DFT results

Ge2 N4 Si1 in P21/m, +2% uniaxial strain along [100], other dimensions held by PBEsol -> computed energy gap 2.54 eV